First-principles data

[r2SCAN+rVV10] tetragonal HfO2 (P42/nmc), polar-phase (111) in-plane lattice, ε_∥ = 0%, this phase in its lowest-energy epitaxial orientation: ECN(Hf) = 6.6, average bond length of Hf = 2.138 Å, ECN(O) = 3.3, average bond length of O = 2.138 Å